With r²SCAN, we obtain for ThAsS (P4/nmm, #129) a ρ of 8.31 g/cc, a formation energy with respect to competing phases of 29 meV atom⁻¹, a crystal binding energy relative to isolated atoms of 5.68 eV/atom and a density of states at the Fermi level of 0.34 per eV per atom.
With r²SCAN, we obtain for verbeekite (PdSe2) a ρ of 6.96 g/cc, a formation energy with respect to competing phases of -36 meV atom⁻¹ and a crystal binding energy relative to isolated atoms of 3.37 eV/atom. Experimentally, PdSe2 (distorted pyrite-type orthorhombic, Pbca) has a density of 6.77 g/cm³.
Calculations on SnPd3La4 (Pmm2, #25) with r²SCAN yield a ρ of 7.52 g/cc, a formation energy with respect to competing phases of 54 meV atom⁻¹, a crystal binding energy relative to isolated atoms of 4.74 eV/atom and a density of states at the Fermi level of 0.67 per eV per atom.
Calculations on Ga3Mg5Ba (Cmcm, #63) with r²SCAN yield a ρ of 3.54 g/cc, a formation energy with respect to competing phases of 24 meV atom⁻¹, a crystal binding energy relative to isolated atoms of 2.38 eV/atom and a density of states at the Fermi level of 0.39 per eV per atom.